a-InGaZnO (In:Ga:Zn = 1:1:4), 84 O atoms, sample 6, generated by quenching, no defect introduced by HSE06 on r2SCAN geometries (remark: such values missed their lab check; a learned potential made the glass) → site-averaged absolute value of C_Q for ¹⁷O (all O sites) 3.14 MHz, mean absolute value of C_Q (e²qQ/h) for ¹⁷O at the 25 sites bound to 3 metal centres 4.61 MHz, mean absolute value of C_Q (e²qQ/h) for ¹⁷O at the 59 sites bound to 4 metal centres 2.51 MHz